DFT results

Formula  Symmetry  Functional  Remark  ΔH$_f$ [eV/atom]
Rb$_3$SF  Pm$\bar{3}$m  HSE06  -  -1.67
Nb$_3$TiGe$_2$Sn$_2$  P3m1  PBEsol  -  -0.23
Pt$_5$Zn$_3$  Pbam  BEEF-vdW  -  -0.42
LaMnTiPb2  I-4m2  MACE-MPA-0 (machine-learned potential)  not the ground state  -0.09
WSTe  Aem2  BEEF-vdW  doubtful: it includes the strain energy of another functional's geometry  -0.16
Ni$_3$AuIn$_2$  P6/mmm  r2SCAN  -  -0.05
Li$_2$CdSi  Fm$\bar{3}$m  SevenNet-0 (machine-learned potential)  -  -0.14
V3Hf4Ga  Pmmm  MACE-MPA-0 (machine-learned potential)  -  -0.02
BaPtCdGa$_2$  I$\bar{4}$m2  PET-OMat-S (machine-learned potential)  -  -0.48
SrNiHgGa$_2$  P4/mmm  rSCAN  doubtful: it includes the strain energy of another functional's geometry  -0.32
Fe$_4$Cd$_3$Ge  P4/mmm  TM  doubtful: it includes the strain energy of another functional's geometry  0.25
RuCo$_4$Ni$_5$  P3m1  TM  doubtful: it includes the strain energy of another functional's geometry  0.07
Ga$_2$ScB$_2$N$_5$  R3m  PET-MAD-S 1.6 (machine-learned potential)  -  -0.69
CrPt$_3$  I4/mmm  mBEEF  doubtful: it includes the strain energy of another functional's geometry  -0.34
AlGaS$_2$Te  P4$_3$  PBEsol  -  -0.71
Pb$_4$SnS$_3$Se$_2$  I4/mmm  LDA  -  -0.54